{"formula": "Y2HfGa2", "case": "(100) film, about 14 Å thick (on the ordered crystal's own axes), with In for the outermost Ga", "xc": "HSE03", "computed band-gap energy [eV]": 0.00}